DFT results

crystal	symmetry	system	theory	remark	result
La₂Zn₂AsSbO₂	No. 99	+2.4% biaxial strain in the (001) plane, other dimensions held	AM05	-	E(ε) − E(0) 12.11 meV/atom; average in-plane stress (σxx + σyy)/2 (tensile > 0) 4.095 GPa
half-Heusler TiCoSb	-	+2.4% biaxial strain in the (001) plane, other dimensions held	LDA	-	E(ε) − E(0) 20.00 meV/atom; average in-plane stress (σxx + σyy)/2 (tensile > 0) 8.569 GPa
SnSiO₄	No. 82	+3% biaxial strain in the (001) plane	MACE-MPA-0 (machine-learned potential)	-	E(ε) − E(0) 3.366 meV/atom; average in-plane stress (σxx + σyy)/2 (tensile > 0) 0.982 GPa
MgCd₂Te₃	No. 36	-1.5% uniaxial strain along [001]	PBEsol	-	E(ε) − E(0) 1.175 meV/atom; σ_uniaxial (tensile > 0) -0.735 GPa
Ga2AsSb	P3m1	+2.4% uniaxial strain along [11-20], other dimensions held	PBEsol	-	E(ε) − E(0) 4.557 meV/atom; σ_uniaxial (tensile > 0) 2.381 GPa
AgInGeSe₄	No. 82	+1% uniaxial strain along [001]	AM05	-	E(ε) − E(0) 0.229 meV/atom; σ_uniaxial (tensile > 0) 0.288 GPa
Au₂AsPO₈	No. 5	+3.6% uniaxial strain along [010], other dimensions held	PET-OMat-S (machine-learned potential)	doubtful: it relaxed to a cell whose proportions differ from the given one's by over 8%	E(ε) − E(0) 1.564 meV/atom; σ_uniaxial (tensile > 0) 0.839 GPa
GaAlBP₃	No. 156	+1.5% biaxial strain in the (0001) plane	rSCAN	-	E(ε) − E(0) 5.031 meV/atom; average in-plane stress (σxx + σyy)/2 (tensile > 0) 3.054 GPa